First-principles data

[r²SCAN] diamond cubic Si [Fd-3m], Bi_Si-C_Si pair, -1 charge state, slightly distorted from C3v to Cs: mean C–Si distance over 3 neighbors of the defect C atom in a 64-site cell with one k-point = 1.898 Å, total magnetic moment (spin contribution) = 0 Bohr magnetons
[RPBE at r2SCAN's lattice] sinoite (Si2N2O), C_N center, charge state +1, C1 symmetry: ⟨d(C–Si)⟩ over 3 Si neighbors of the defect C = 1.836 Å